First-principles data

[PBE0-D3(BJ)//ωB97X-D3(BJ)] intermediate of the gas-phase protolysis Si(CH3)3(N(CH3)2) + HBr → SiBr(CH3)3 + HN(CH3)2, singlet, whose only reacting bonds are the old Si-N and the new H-N (remark: not checked against measurements): enthalpy change from the free reactants at 298 K = -73.5 kJ mol⁻¹